Simulation summary

Compound; Space group; Case; Method; Remark; Result; experimental value
NaMn₂CuAs₂; I4₁md; -; a study of an altermagnet's splitting in HSE06 (with r2SCAN's k-mesh correction); from a coarse k-mesh; mean altermagnetic splitting in HSE06 0.126 eV; -
V₂BO₄; Imm2; -; PBE; -; volume 8.3 Å³/atom; -
Co₂P; Fm3̄m; -; r2SCAN; -; "density 7.43 g/cm³; energy above competing phases -96 meV/atom; cohesive energy 4.73 eV/atom; states at Fermi level 0.44 per eV per atom"; Co2P (Pnma): density = 7.55 g/cm³ (theoretical density)
AgTaO₃; Cmcm; -; r2SCAN+rVV10; -; "density 8.65 g/cm³; energy above competing phases 69 meV/atom; cohesive energy 6.22 eV/atom"; AgTaO3 (perovskite type): density = 9.244 g/cm³ (X-ray cell volume)
CdNi₂F₉; P3; -; r2SCAN+U; -; "largest atomic moment 2.16 μB; magnetisation 0.24 T"; -
full-Heusler ScCo₂Ge; -; -; PBE; -; volume 13.2 Å³/atom; -
La₂VO₅; I4mm; -; r2SCAN; -; formation energy -3.30 eV/atom; -
RbFe₂F₆; Imma; -; r2SCAN+U; -; "density 3.67 g/cm³; energy above competing phases 3 meV/atom"; -
CuBe; Pm3̄m; -; r2SCAN+rVV10; -; magnetic moment 0.00 μB/atom; -
FeNiB₂; Pmc2₁; spin polarization neglected; r2SCAN; -; formation energy -0.21 eV/atom; -
CuNiBr₃Cl; Pc; -; r2SCAN+U+rVV10; -; "largest altermagnetic splitting 0.22 eV; mean altermagnetic splitting 0.052 eV; lead of the best altermagnetic order over the best other 1.6 meV per magnetic atom"; -
AgFe₃Se₅; P1; -; HSE06; -; computed band gap 1.56 eV; -
CoPS; Pca2₁; -; r2SCAN; -; bulk modulus 159 GPa; -
SiPH₆I; Cm; -; r2SCAN+D4; -; energy above competing phases 16 meV/atom; -
CaTiF₆; Fm3̄m; -; HSE06; -; "computed least direct gap 7.13 eV; density 2.38 g/cm³"; -
K₂O₂; Immm; -; r2SCAN+rVV10; -; magnetic moment 0.00 μB/atom; -
SrPtP; P6₃/mmc; -; r2SCAN; -; "density 7.89 g/cm³; energy above competing phases 18 meV/atom; cohesive energy 4.86 eV/atom; states at Fermi level 0.50 per eV per atom"; -
Sr2MgP2; Ibam; -; HSE06; -; computed band gap 1.98 eV; -
Li₂Mg₂GeO₅; Cmc2₁; -; r2SCAN; -; formation energy -2.38 eV/atom; -
ScMoC₂; P6̄m2; -; r2SCAN; -; volume 11.4 Å³/atom; -
Ag2GeBr6; R-3; -; G₀W₀@r2SCAN; -; "least direct gap by G0W0 from r2SCAN 2.08 eV; excess of the least direct gap over the band gap by G0W0 from r2SCAN 0.11 eV"; -
GaVO₄; Cmcm; -; r2SCAN; -; formation energy -2.33 eV/atom; -
K2MnTeO6; P-6m2; -; r2SCAN+U; -; computed band gap 1.77 eV; -
AgIrO₂; R3̄m; -; HSE06; -; formation energy -0.44 eV/atom; -
Cs₂NaFe₃O₆; C2; -; r2SCAN; -; formation energy -1.75 eV/atom; -
CsFeO2; P212121; -; r2SCAN+rVV10; -; formation energy -1.84 eV/atom; -
CoPt₂SnSe₈; C2/m; spin polarization neglected; r2SCAN+rVV10; -; formation energy -0.40 eV/atom; -
ErFe₂B₂; I4/mmm; spin polarization neglected; PBE; -; formation energy -0.45 eV/atom; -
Ac3Pd4Bi; P-6; -; PBE; -; "density 10.15 g/cm³; energy above competing phases 77 meV/atom; cohesive energy 4.34 eV/atom; states at Fermi level 0.54 per eV per atom"; -
Ba₂PbWO₆; R3̄; -; HSEsol; -; magnetic moment 0.00 μB/atom; -
LaRhGe; P4/nmm; -; PBE; -; volume 21.9 Å³/atom; -
ThRhGe; I4₁md; -; PBEsol; -; "logarithmic mean energy of the phonons that couple 6.7 meV; London penetration depth without defects 107 nm; coherence length without defects 15 nm; spread of the superconducting gap over the Fermi surface 31 %; product of λ and the phonons' mean square energy 133 meV²"; -